Simulation summary

InGaZnO4 with an amorphous structure, O atom (bonded to 1 In and 3 Zn; 2.46 Å from the defect) at an O vacancy holding one H (charge +1; as H on metal; the missing O was bonded to 2 In and 2 Zn; nearest metals In at 2.0 Å, Zn at 2.2 Å, Zn at 2.2 Å, In at 2.6 Å and Zn at 3.2 Å); r²SCAN (remark: such values missed their lab check; a learned potential made the glass); quadrupole coupling C_Q of ¹⁷O: 1.83 MHz; field-gradient asymmetry η: 0.53